Computed values

Boltzmann equation in r²SCAN+rVV10, with Sr's mass set to 137.3 run on Sr4SiP4 (P-43n), temperature: 300, mass of: Sr, mass: 137.3 finished: share of the lattice thermal conductivity that is tunnelling between modes at 300 K by the Boltzmann equation in r2SCAN, with one element's mass changed = 8.46 %, share of the heat-carrying phonons' scattering that is by four-phonon collisions at 300 K by the Boltzmann equation in r2SCAN, with one element's mass changed = 5.0 %, free path beyond which half of the heat is carried at 300 K by the Boltzmann equation in r2SCAN, with one element's mass changed = 156.7 nm, lattice thermal conductivity along a at 300 K by the Boltzmann equation in r2SCAN, with one element's mass changed = 4.43 W/(m K), lattice thermal conductivity along b at 300 K by the Boltzmann equation in r2SCAN, with one element's mass changed = 4.43 W/(m K), lattice thermal conductivity along c at 300 K by the Boltzmann equation in r2SCAN, with one element's mass changed = 4.43 W/(m K)
Boltzmann equation in r²SCAN, with Sr's mass set to 40.1 run on SrAl2O4 (P21), temperature: 300, mass of: Sr, mass: 40.1 finished: share of the lattice thermal conductivity that is tunnelling between modes at 300 K by the Boltzmann equation in r2SCAN, with one element's mass changed = 21.14 %, share of the heat-carrying phonons' scattering that is by four-phonon collisions at 300 K by the Boltzmann equation in r2SCAN, with one element's mass changed = 9.0 %, free path beyond which half of the heat is carried at 300 K by the Boltzmann equation in r2SCAN, with one element's mass changed = 34.7 nm, lattice thermal conductivity along a at 300 K by the Boltzmann equation in r2SCAN, with one element's mass changed = 3.31 W/(m K), lattice thermal conductivity along b at 300 K by the Boltzmann equation in r2SCAN, with one element's mass changed = 2.84 W/(m K), lattice thermal conductivity along c at 300 K by the Boltzmann equation in r2SCAN, with one element's mass changed = 3.08 W/(m K)